Simulation summary

Be2AlSbTe2(100) surface in Cmc2_1, orthorhombic / r²SCAN+rVV10 / ionization potential (IP): 5.3 eV
Y2Ti(AsF6)4F6 in C2/m, (001) surface / r²SCAN / ionization potential (IP): 10.9 eV
AgAuTeS3 in P21/m, (100) surface / r²SCAN / ionization potential (IP): 4.7 eV
pseudobrookite Sc2TiO5(110) surface / r²SCAN+rVV10 / ionization potential (IP): 6.5 eV
Rb8AuMo8Sb7O48(100) surface in C2, monoclinic / r²SCAN / ionization potential (IP): 6.4 eV
Al2AsS in P-3m1, (0001) surface / r²SCAN / ionization potential (IP): 4.8 eV
dirhodium trioxide(01-12) surface in R-3c, rhombohedral / r²SCAN+rVV10 / ionization potential (IP): 5.0 eV
KBeSb(001) surface in P4/nmm, tetragonal / r²SCAN+rVV10 / ionization potential (IP): 1.6 eV